First-principles data

HSEsol predicts that MgInAlTe₄ (space group I4̄, tetragonal) has a V/N of 33.5 Å^3/atom.
r2SCAN+U gives CaGdAlTiO₆ (space group Pc, monoclinic) (remark: the magnetic order is undecided) a largest atom-resolved magnetic moment of 6.86 μ_B, a spontaneous magnetization of 0.76 T and a magnetic energy difference ΔE = E_other − E_FM (lowest-energy other order) of 0.0 meV per magnetic atom.
r2SCAN+rVV10 predicts that K2CaBeF6 (space group Fm-3m) has a ΔH_f of -3.50 eV/atom.
r²SCAN predicts that NaBrF₂ (space group I4̄m2, tetragonal) has a magnetic moment of 0.00 Bohr magnetons per atom.
r2SCANh predicts that CuCrO(PO₄) (space group C2/c, monoclinic) has a V/N of 10.7 Å^3/atom.
r²SCAN gives GdIr2Ge2 (space group P4/nmm) a shear modulus of 54 GPa and a Young's modulus (Y) of 146 GPa.
GGA-PBE gives wolframite-type MgWO₄ a magnetic moment of 0.00 Bohr magnetons per atom.
r²SCAN predicts that chalcopyrite LiGaTe2 (space group I-42d) has an electronic part of the relative permittivity at the r²SCAN level of 6.67.
r²SCAN predicts that Ti₂VC₃ (space group I4/mmm, tetragonal) has a ΔH_f of -0.82 eV/atom.
r2SCAN+rVV10 gives NaIrSe₂ (space group R3̄m, rhombohedral) a density of 7.69 g cm⁻³ and an E_coh per atom of 4.24 eV/atom.
r2SCAN+rVV10 predicts that ordered Mg₀.₅Cd₀.₅BeTe₂ (space group I4̄2m, tetragonal) has a ΔH_f of -0.56 eV/atom.
r²SCAN gives Mn₄Zn₃Ga (space group P4/mmm, tetragonal) a density of 7.14 g cm⁻³, a formation energy with respect to competing phases of 2 meV per atom, an E_coh per atom of 2.66 eV/atom and an electronic DOS g(E_F) of 0.23 per eV per atom.
r²SCAN gives Heusler Co₂HfSn a bulk elastic modulus of 171 GPa.
r²SCAN predicts that LiInH₄ (space group I4₁/a, tetragonal) has a magnetic moment of 0.00 Bohr magnetons per atom.
r2SCAN+U predicts that La₂CuFeO₆ (space group P2₁/c, monoclinic) has a largest atom-resolved magnetic moment of 3.76 μ_B, a spontaneous magnetization of 0.30 T and a magnetic energy difference ΔE = E_other − E_FM (lowest-energy other order) of 51 meV per magnetic atom.
r²SCAN predicts that Rb₁₇Gd₅O₁₆ (space group P1̄, triclinic) (remark: the magnetic order is undecided) has a largest atom-resolved magnetic moment of 6.79 μ_B, a spontaneous magnetization of 0.00 T and a magnetic energy difference ΔE = E_other − E_FM (lowest-energy other order) of -1 meV per magnetic atom.
r²SCAN predicts that Mg₅Rh₃Sb (space group Fmm2, orthorhombic) has a density of 5.80 g cm⁻³, a formation energy with respect to competing phases of 46 meV per atom, an E_coh per atom of 3.51 eV/atom and an electronic DOS g(E_F) of 0.52 per eV per atom.
r²SCAN gives EuPdPt (space group Imma, orthorhombic) a ΔH_f of -0.91 eV/atom.
r²SCAN predicts that LaGdI₅Br (space group P1, triclinic) has a V/N of 48.0 Å^3/atom.
GGA-PBE predicts that MnIr (space group P6₃/mmc, hexagonal) has a ΔH_f of -0.15 eV/atom.
HSE06 predicts that scheelite-type NaReO₄ has a computed energy gap of 5.40 eV.
r2SCAN+rVV10 gives Ca5As3H (space group P63/mcm) a ΔH_f of -1.31 eV/atom.
r2SCAN+U gives Li₄CoO₅ (space group P6₃/mmc, hexagonal) a density of 3.57 g cm⁻³ and a formation energy with respect to competing phases of 55 meV per atom.
r²SCAN gives ordered CsIn₀.₅Ga₀.₅H₂ (space group P2₁/m, monoclinic) a computed energy gap of 0.73 eV.